Simulation summary

Q: What does r²SCAN+rVV10 give for AgAu2I3 (P-421m)?
A: The bulk modulus is 17 GPa.

Q: What does r²SCAN+rVV10 give for TlCuHfTe₃ (No. 65)?
A: The bulk modulus is 38 GPa.

Task: estimate the r²SCAN result for GdNbReB6 (Pmma).
Answer: bulk modulus 253 GPa

Q: What does r²SCAN give for ScTi4S5 (P-6m2)?
A: The bulk modulus is 137 GPa.

Task: estimate the r²SCAN result for BaYTa2N5 (P4/mmm).
Answer: bulk modulus 196 GPa

Task: estimate the r²SCAN result for Ti₃ZnAl₆ (No. 65) (NSP calculation).
Answer: bulk modulus 117 GPa

Q: What does r²SCAN give for Al₂SiO₅ (No. 15)?
A: The bulk modulus is 256 GPa.
Experimentally, Al2SiO5 (sillimanite, Pnma) has a bulk modulus of 170.8 GPa (298 K, adiabatic, Voigt-Reuss-Hill average).

Q: What does r²SCAN give for K₅Au₄O₈F (No. 83)?
A: The bulk modulus is 50 GPa.